ZrTiTa2W2 [Pmma], 1 + 1 superlattice by DFT (PBEsol) => mean Zr–neighbor distance (6 nearest neighbors) 2.709 Å
ZrCl4 [P2/c] by r²SCAN+D3(BJ) => mean Zr–neighbor distance (6 nearest neighbors) 2.498 Å
CsLaHfZrO6 [Cm], 1 + 1 superlattice by DFT (PBE) => mean Zr–neighbor distance (6 nearest neighbors) 2.122 Å, mean Hf–neighbor distance (6 nearest neighbors) 2.114 Å